Computed values

[DFT-PBEsol] TaN (I41md), neutral N vacancy, 36-atom cell (remark: doubtful): total spin moment per cell = 0.138 μ_B, highest spin moment of any atom = 0.009 μ_B
[mBEEF] GaS (R3̄m), substitutional vanadium on the Ga site, 1 out of 14: total spin moment per cell = 2 μ_B, highest spin moment of any atom = 2.037 μ_B
[r2SCAN+D3(BJ)] FeCl₃ (P1), substitutional Sn on the Fe site (Sn_Fe) (site 1 of 2), 1 out of 8: total spin moment per cell = 4 μ_B, highest spin moment of any atom = 3.844 μ_B
[HISS] NbVO₄ (Cm), neutral vanadium-site vacancy (v_V) (5-fold site), cell size N_atoms = 36: total spin moment per cell = 7 μ_B, highest spin moment of any atom = 1.518 μ_B
[DFT (LDA)] stannite Cu2CdSiTe4 (I-42m), As substituting for Cd, 1 in 4 (remark: doubtful): total spin moment per cell = 0.000 μ_B, highest spin moment of any atom = 0.000 μ_B
[DFT-r2SCAN] Bi₂Mn₂Ra (I4/mmm), neutral Bi-site vacancy (V_Bi), cell size N_atoms = 25 (remark: doubtful: a missing or small moment may come from starting with too little spin, or none): total spin moment per cell = 0.000 μ_B
[DD-r2SCANH] GaSr₂BaO₄F (I4/mcm), substitutional Cd on the Ga site (Cd_Ga), 1 out of 4: total spin moment per cell = 1 μ_B
[PBEsol+SOC] Mg₂C₃ (Pnnm), substitutional Fe on the Mg site (Fe_Mg), 1 out of 16: total spin moment per cell = 3.999 μ_B, highest spin moment of any atom = 3.157 μ_B, largest orbital moment magnitude on any atom = 0.117 μ_B